Simulation summary

- Zn2CdSe3 in I212121: DFT-r2SCAN alloy formation enthalpy from the P6222 parent compounds ZnSe and CdSe 13.84 meV/atom